DFT results

α-BaZr(PO4)2 (C2/m) / r2SCAN / enthalpy of formation -3.1 eV atom⁻¹
MgO2 (P6/mmm, No. 191) / PBE / enthalpy of formation -0.6 eV atom⁻¹; vs measured: MgO2 (Pa-3): formation enthalpy -148.9 kcal/mol, or -2.152 eV/atom (298 K)